When holes in Cs3Bi (caesium bismuthide) (Fm-3m, no. 225) is calculated with r2SCAN + SOC (remark: The undoped crystal's own electrons and holes change the coefficient by 10 μV/K or more up to 10¹⁸ per cm³ at 600 K and up to 10¹⁹ at 900 K, and the second set's often at heavier doping and lower temperature too. Those values, of which some even have their sign reversed, hang on the gap, and on giving electrons and holes the same relaxation time. r2SCAN usually makes a gap too narrow. HSE06 gives these bands a gap of 0.54 eV), the maximum PF/τ at 300 K is 10 ×10¹⁰ W/(m K² s), the maximum PF/τ at 600 K is 24 ×10¹⁰ W/(m K² s) and the maximum PF/τ at 900 K is 31 ×10¹⁰ W/(m K² s).